1. amorphous Si3N4 with 4.3 NH2 and 4.3 NH per 100 Å² of surface, reaction [C2H2N3]* + Ru(tmm)(CO)3 → [C2H2N3]Ru(tmm)(CO)2* + CO (Ru(tmm)(CO)3 = tricarbonyl(trimethylenemethane)ruthenium) at a full inhibitor layer of 1,2,4-triazole (bound by triazole + NH2* → C2H2N3* + NH3; 3.4 per nm²), less one molecule per cell,, 1.16 nm² cell, gas at 10 Pa: transition-state theory on rev-vdW-DF2//r²SCAN+rVV10 (remark: not checked against measurements; from a constrained structure, not a true saddle; its edge-sharing tetrahedra may be unusually reactive; one patch of a glass that a learned potential made; the separated products may be too high; the slab has a lower form; with estimated vibrations) log10 of the net rate per site in s⁻¹, ignoring competing reactions (150 °C) -5.3, log10 of the net rate per site in s⁻¹, ignoring competing reactions (250 °C) -4.3, log10 of the net rate per site in s⁻¹, ignoring competing reactions (350 °C) -3.6
2. amorphous SiO2 with 4.1 OH per nm², carrying the product of O-H* + Ru(PhEt)(Et-chd) → O-Ru(PhEt)(Et-chd·H)*, reaction Ru(PhEt)(Et-chd·H)* + H2 → RuH(PhEt)(Et-chd·H)* + H* (with that H on an atom that held the fragment), 1.45 nm² cell, gas at 10 Pa: transition-state theory on optB88-vdW//r²SCAN+rVV10 (remark: not checked against measurements; a by-product's leaving isn't counted; a lower path may exist; a product has no bond to the surface, and might desorb; one patch of a glass that a learned potential made; other bonds change too; the precursor's own reaction is doubtful; the product can fall back, so it assumes a further step that takes 1 s; the saddle may be that of another motion; the slab has a lower form; with estimated vibrations) log10 of the net rate per site in s⁻¹, ignoring competing reactions (150 °C) -7.3, log10 of the net rate per site in s⁻¹, ignoring competing reactions (250 °C) -7.8, log10 of the net rate per site in s⁻¹, ignoring competing reactions (350 °C) -8.1, log10 of the net rate per site in s⁻¹, ignoring competing reactions (450 °C) -8.4